compound, symmetry, case, theory, remark, result
NaBa3Ta2O9, P-3m1, "neutral O vacancy (next to 1 Ta), 45-atom cell", v2-sregTM, -, electronic DOS in a window of about ±0.4 eV centered on the Fermi energy 0.514 states/eV per atom
Hf4S5Se2Te, Cm, "neutral S vacancy (V_S) (site 2 of 5), 24-atom cell", DFT (LDA), -, electronic DOS in a window of about ±0.4 eV centered on the Fermi energy 0.347 states/eV per atom
TaTi2Si3, P2/m, -, hybrid DFT (HSE06), -, electronic DOS in a window of about ±0.4 eV centered on the Fermi energy 0.415 states/eV per atom
TiMoCu, P4/nmm, "neutral Ti-on-Cu antisite, 24-atom cell", hybrid DFT (HSE06), -, electronic DOS in a window of about ±0.4 eV centered on the Fermi energy 0.565 states/eV per atom
AuSnSb, P3m1, "neutral Sn antisite on the Au site (Sn_Au), 27-atom cell", DFT (r2SCAN), -, electronic DOS in a window of about ±0.4 eV centered on the Fermi energy 0.487 states/eV per atom
Ir2Al8Ge, C2/m, "Sn dopant on an Al site (Sn_Al) (15-fold site), 4.17% Sn", DFT-PBEsol, -, electronic DOS in a window of about ±0.4 eV centered on the Fermi energy 0.232 states/eV per atom
Sc4PAsSb2, P2/m, "Te dopant on an As site (Te_As), 1 in 4", r2SCAN+SOC, -, electronic DOS in a window of about ±0.4 eV centered on the Fermi energy 0.211 states/eV per atom
Sc2BiS, Pmmn, -, DFT (r2SCAN), -, electronic DOS in a window of about ±0.4 eV centered on the Fermi energy 0.500 states/eV per atom
Rh3Al, P4/mbm, "Cd dopant on an Al site (Cd_Al), 1 in 8", hybrid DFT (HSE06), -, electronic DOS in a window of about ±0.4 eV centered on the Fermi energy 0.576 states/eV per atom
Hf4SSe3Te4, Pm, -, r2SCAN+D3(BJ), -, electronic DOS in a window of about ±0.4 eV centered on the Fermi energy 0.123 states/eV per atom
Mn6N, C2/m, "neutral Mn antisite on the N site (Mn_N), 28-atom cell", SCAN, -, electronic DOS in a window of about ±0.4 eV centered on the Fermi energy 1.066 states/eV per atom
NiZnAl4, Fddd, "Sn substituting for Al, 1 in 16", HISS, -, electronic DOS in a window of about ±0.4 eV centered on the Fermi energy 0.226 states/eV per atom
cobalt distannide (CoSn2), I4/mcm, "Au dopant on a Co site (Au_Co), 1 in 8", DFT-PBEsol, -, electronic DOS in a window of about ±0.4 eV centered on the Fermi energy 0.518 states/eV per atom
HfNi2Si2, P4/nmm, "Ti dopant on a Hf site (Ti_Hf), 1 in 8", DFT (r2SCAN), -, electronic DOS in a window of about ±0.4 eV centered on the Fermi energy 0.436 states/eV per atom
TiPtS4, P-3m1, "neutral Ti-on-Pt antisite, 24-atom cell", GFN1-xTB (tight binding), doubtful: it relaxed to a cell whose proportions differ from the given one's by over 8%, electronic DOS in a window of about ±0.4 eV centered on the Fermi energy 1.174 states/eV per atom
Hf3NbS8, P-3m1, "neutral S vacancy (V_S) (site 2 of 4), 36-atom cell", HSE06+D3(BJ), -, electronic DOS in a window of about ±0.4 eV centered on the Fermi energy 0.146 states/eV per atom
Ti4Ga3, Cmmm, -, DFT-PBEsol, -, electronic DOS in a window of about ±0.4 eV centered on the Fermi energy 0.534 states/eV per atom
Mo2CrIr5, Amm2, -, hybrid DFT (HSE06), -, electronic DOS in a window of about ±0.4 eV centered on the Fermi energy 0.481 states/eV per atom
SnGe11Si4, P1, "neutral Si vacancy (V_Si) (site 2 of 4), 32-atom cell", WC, -, electronic DOS in a window of about ±0.4 eV centered on the Fermi energy 0.179 states/eV per atom
MgInAl, P4/nmm, "neutral In vacancy (V_In), 54-atom cell", mBEEF, doubtful, electronic DOS in a window of about ±0.4 eV centered on the Fermi energy 0.450 states/eV per atom
CoPdSi4, R-3m, "neutral Si-on-Co antisite, 24-atom cell", DFT-PBEsol, -, electronic DOS in a window of about ±0.4 eV centered on the Fermi energy 0.294 states/eV per atom
La2Ir4ZnGe3, P-4m2, "neutral H interstitial, 30-atom cell", mBEEF, -, electronic DOS in a window of about ±0.4 eV centered on the Fermi energy 0.499 states/eV per atom
Ta6RhNi, Pm-3, -, DFT-PBEsol, -, electronic DOS in a window of about ±0.4 eV centered on the Fermi energy 0.760 states/eV per atom; Voigt–Reuss–Hill shear modulus 106.7 GPa; Young's modulus (Voigt–Reuss–Hill average) 277.2 GPa; elastic constant C11 453.8 GPa; elastic constant C12 118.2 GPa; elastic constant C44 78.11 GPa
Fe17NiGa6, C2, -, hybrid DFT (HSE06), -, electronic DOS in a window of about ±0.4 eV centered on the Fermi energy 0.373 states/eV per atom; spin polarisation near the Fermi level -39.63 %; largest local magnetic moment (spin contribution) 3.020 μB